First-principles data

Within TASK, In4NPBi2 in P3m1 is found to have a DOS near EF (about ±0.2 eV) of 0.354 states/eV per atom.
Within DFT (LDA), Pb4CGe3 in P3m1 is found to have a DOS near EF (about ±0.2 eV) of 0.292 states/eV per atom.